Calculated properties

At the r2SCAN level, Na9Sr3Ni3MoF24 (P1) shows a volume of 13 Å³/atom.